LaMg3Ru in P2_1/m by DFT-r2SCAN -> 5d-projected electron count per La site in the occupied bands 2.7, occupied La 5d band centre relative to E_F -2.07 eV, 4f-projected electron count per La site in the occupied bands 0.3, occupied La 4f band centre relative to E_F -1.61 eV, 4d-projected electron count per Ru site in the occupied bands 7.7, occupied Ru 4d band centre relative to E_F -1.93 eV
Sr5Mg4In4 in I4/m by DFT-r2SCAN -> 5s-projected electron count per In site in the occupied bands 1.7, occupied In 5s band centre relative to E_F -5.28 eV, 5p-projected electron count per In site in the occupied bands 3.6, occupied In 5p band centre relative to E_F -1.27 eV
Al10MgRh2 in Cmcm by DFT-r2SCAN -> 4d-projected electron count per Rh site in the occupied bands 8.5, occupied Rh 4d band centre relative to E_F -3.80 eV, 3p-projected electron count per Al site in the occupied bands 2.2, occupied Al 3p band centre relative to E_F -4.36 eV
C9H12CuN4O6 in P-1 by r2SCAN+rVV10 -> 2p-projected electron count per N site in the occupied bands 3.4, centroid of the occupied N 2p PDOS (E_VBM = 0) -5.54 eV, 1s-projected electron count per H site in the occupied bands 0.6, centroid of the occupied H 1s PDOS (E_VBM = 0) -6.95 eV
Cu4Ga4Zr3 in Immm by DFT-r2SCAN -> 4p-projected electron count per Ga site in the occupied bands 2.7, occupied Ga 4p band centre relative to E_F -2.62 eV
C14H20CoN18S2 in P-1 by r2SCAN+rVV10 -> 3d-projected electron count per Co site in the occupied bands 7.2, centroid of the occupied Co 3d PDOS (E_VBM = 0) -2.01 eV, 2p-projected electron count per C site in the occupied bands 2.6, centroid of the occupied C 2p PDOS (E_VBM = 0) -5.97 eV, 2p-projected electron count per N site in the occupied bands 2.9, centroid of the occupied N 2p PDOS (E_VBM = 0) -5.13 eV
As4Fe4HfZr2 in Pm by DFT-r2SCAN -> 4s-projected electron count per As site in the occupied bands 1.5, occupied As 4s band centre relative to E_F -12.16 eV, 4p-projected electron count per As site in the occupied bands 3.8, occupied As 4p band centre relative to E_F -4.29 eV
KSnTe3Zn in P2_1/m by r2SCAN+rVV10 -> 3p-projected electron count per K site in the occupied bands 6.0, occupied K 3p band centre relative to E_F -14.49 eV, 3d-projected electron count per Zn site in the occupied bands 10, occupied Zn 3d band centre relative to E_F -7.25 eV, 5s-projected electron count per Sn site in the occupied bands 1.7, occupied Sn 5s band centre relative to E_F -6.54 eV
VFeRuGe in F-43m by DFT-r2SCAN -> 3d-projected electron count per V site in the occupied bands 3.9, occupied V 3d band centre relative to E_F -2.60 eV, 3d-projected electron count per Fe site in the occupied bands 6.9, occupied Fe 3d band centre relative to E_F -2.39 eV, 4d-projected electron count per Ru site in the occupied bands 7.5, occupied Ru 4d band centre relative to E_F -3.23 eV
Cs2NbS4Tl in C2/m by r2SCAN+rVV10 -> 3p-projected electron count per S site in the occupied bands 4.7, centroid of the occupied S 3p PDOS (E_VBM = 0) -1.54 eV
AuLaY in Amm2 by DFT-r2SCAN -> 5d-projected electron count per Au site in the occupied bands 9.5, occupied Au 5d band centre relative to E_F -5.02 eV
Al4AuBa2Si3 in P-4m2 by DFT-r2SCAN -> 3p-projected electron count per Si site in the occupied bands 3.2, occupied Si 3p band centre relative to E_F -3.47 eV
C18H30F2O2P2 in P-1 by r2SCAN+rVV10 -> 2p-projected electron count per C site in the occupied bands 2.9, centroid of the occupied C 2p PDOS (E_VBM = 0) -4.95 eV, 1s-projected electron count per H site in the occupied bands 0.6, centroid of the occupied H 1s PDOS (E_VBM = 0) -4.96 eV, 3p-projected electron count per P site in the occupied bands 2.8, centroid of the occupied P 3p PDOS (E_VBM = 0) -2.60 eV
GaLiO4Si in Pna2_1 by DFT-r2SCAN -> 4s-projected electron count per Ga site in the occupied bands 0.5, centroid of the occupied Ga 4s PDOS (E_VBM = 0) -5.68 eV, 4p-projected electron count per Ga site in the occupied bands 0.8, centroid of the occupied Ga 4p PDOS (E_VBM = 0) -3.35 eV, 3p-projected electron count per Si site in the occupied bands 0.9, centroid of the occupied Si 3p PDOS (E_VBM = 0) -3.53 eV
Cu8Pd2Zn in P-1 by DFT-r2SCAN -> 4d-projected electron count per Pd site in the occupied bands 9.5, occupied Pd 4d band centre relative to E_F -3.16 eV, 3d-projected electron count per Cu site in the occupied bands 9.8, occupied Cu 3d band centre relative to E_F -2.89 eV, 3d-projected electron count per Zn site in the occupied bands 10, occupied Zn 3d band centre relative to E_F -7.63 eV
KLi3Pa2Se6 in C2/m by r2SCAN+rVV10 -> 3p-projected electron count per K site in the occupied bands 6.0, centroid of the occupied K 3p PDOS (E_VBM = 0) -13.96 eV, 6d-projected electron count per Pa site in the occupied bands 2.4, 5f-projected electron count per Pa site in the occupied bands 1.8, centroid of the occupied Pa 5f PDOS (E_VBM = 0) -1.02 eV, 4p-projected electron count per Se site in the occupied bands 4.7
C28H40O2 in P-1 by r2SCAN+rVV10 -> 2p-projected electron count per C site in the occupied bands 2.9, centroid of the occupied C 2p PDOS (E_VBM = 0) -4.39 eV, 1s-projected electron count per H site in the occupied bands 0.7, centroid of the occupied H 1s PDOS (E_VBM = 0) -4.59 eV, 2p-projected electron count per O site in the occupied bands 4.6, centroid of the occupied O 2p PDOS (E_VBM = 0) -2.95 eV
Rb3Ac2ScS6 in C2/m by r2SCAN+rVV10 -> 4p-projected electron count per Rb site in the occupied bands 6.0, centroid of the occupied Rb 4p PDOS (E_VBM = 0) -9.97 eV, 3d-projected electron count per Sc site in the occupied bands 1.5, 6d-projected electron count per Ac site in the occupied bands 1.8, 5f-projected electron count per Ac site in the occupied bands 0.5, centroid of the occupied Ac 5f PDOS (E_VBM = 0) -2.13 eV
Cu4Mg11Zn9 in Cmmm by DFT-r2SCAN -> 3d-projected electron count per Cu site in the occupied bands 9.9, occupied Cu 3d band centre relative to E_F -3.50 eV, 3d-projected electron count per Zn site in the occupied bands 10, occupied Zn 3d band centre relative to E_F -7.58 eV
F12Na6Pd in P-1 by DFT-r2SCAN -> 4d-projected electron count per Pd site in the occupied bands 7.5, centroid of the occupied Pd 4d PDOS (E_VBM = 0) -3.61 eV, 2p-projected electron count per F site in the occupied bands 5.6, centroid of the occupied F 2p PDOS (E_VBM = 0) -2.16 eV
CdF5Sc in C2/c by DFT-r2SCAN -> 4d-projected electron count per Cd site in the occupied bands 9.9, centroid of the occupied Cd 4d PDOS (E_VBM = 0) -4.45 eV, 3d-projected electron count per Sc site in the occupied bands 1.0, centroid of the occupied Sc 3d PDOS (E_VBM = 0) -2.35 eV, 2p-projected electron count per F site in the occupied bands 5.7, centroid of the occupied F 2p PDOS (E_VBM = 0) -1.57 eV
type-I clathrate Sn in Pm-3n by DFT-r2SCAN -> 5s-projected electron count per Sn site in the occupied bands 1.4, centroid of the occupied Sn 5s PDOS (E_VBM = 0) -7.03 eV, 5p-projected electron count per Sn site in the occupied bands 2.6, centroid of the occupied Sn 5p PDOS (E_VBM = 0) -2.17 eV
GeRuTb in Pnma by DFT-r2SCAN -> 4p-projected electron count per Ge site in the occupied bands 2.8, occupied Ge 4p band centre relative to E_F -3.11 eV
CuZnAuO4 in Imma by r2SCAN+U -> 2p-projected electron count per O site in the occupied bands 5.1, centroid of the occupied O 2p PDOS (E_VBM = 0) -3.38 eV
Au2GaLa5 in I4/mcm by DFT-r2SCAN -> 5d-projected electron count per La site in the occupied bands 2.2, occupied La 5d band centre relative to E_F -1.56 eV, 4f-projected electron count per La site in the occupied bands 0.1, occupied La 4f band centre relative to E_F -1.30 eV, 5d-projected electron count per Au site in the occupied bands 9.5, occupied Au 5d band centre relative to E_F -5.02 eV
B4Ca2Co5 in Fmmm by DFT-r2SCAN -> 3d-projected electron count per Co site in the occupied bands 7.9, occupied Co 3d band centre relative to E_F -1.87 eV, 2p-projected electron count per B site in the occupied bands 2.7, occupied B 2p band centre relative to E_F -3.46 eV
Ba3In2O5Te in P4/mmm by DFT-r2SCAN -> 2p-projected electron count per O site in the occupied bands 5.1, centroid of the occupied O 2p PDOS (E_VBM = 0) -2.77 eV, 5s-projected electron count per Te site in the occupied bands 1.8, centroid of the occupied Te 5s PDOS (E_VBM = 0) -9.48 eV, 5p-projected electron count per Te site in the occupied bands 5.2, centroid of the occupied Te 5p PDOS (E_VBM = 0) -1.13 eV
AuSSc4Se2 in P2/m by DFT-r2SCAN -> 5d-projected electron count per Au site in the occupied bands 9.5, occupied Au 5d band centre relative to E_F -5.50 eV, 3d-projected electron count per Sc site in the occupied bands 1.9, occupied Sc 3d band centre relative to E_F -2.79 eV, 4p-projected electron count per Se site in the occupied bands 4.8, occupied Se 4p band centre relative to E_F -4.79 eV
PbPaF7 in P21/m by DFT-r2SCAN -> 6s-projected electron count per Pb site in the occupied bands 1.9, centroid of the occupied Pb 6s PDOS (E_VBM = 0) -3.81 eV, 6p-projected electron count per Pb site in the occupied bands 0.6, centroid of the occupied Pb 6p PDOS (E_VBM = 0) -3.24 eV, 6d-projected electron count per Pa site in the occupied bands 1.3, centroid of the occupied Pa 6d PDOS (E_VBM = 0) -3.45 eV
pyroxene Ge2MnNaO6 by r2SCAN+U -> 2p-projected electron count per O site in the occupied bands 5.1, centroid of the occupied O 2p PDOS (E_VBM = 0) -3.50 eV
Ga2MnRh4Zn in P4/mmm by DFT-r2SCAN -> 3d-projected electron count per Mn site in the occupied bands 5.5, occupied Mn 3d band centre relative to E_F -2.90 eV, 4d-projected electron count per Rh site in the occupied bands 8.5, occupied Rh 4d band centre relative to E_F -2.59 eV, 3d-projected electron count per Zn site in the occupied bands 10, occupied Zn 3d band centre relative to E_F -7.18 eV
O5PW in P2_12_12_1 by r2SCAN+U -> 5d-projected electron count per W site in the occupied bands 3.2, centroid of the occupied W 5d PDOS (E_VBM = 0) -5.38 eV, 3p-projected electron count per P site in the occupied bands 1.0, centroid of the occupied P 3p PDOS (E_VBM = 0) -7.13 eV, 2p-projected electron count per O site in the occupied bands 5.0, centroid of the occupied O 2p PDOS (E_VBM = 0) -4.82 eV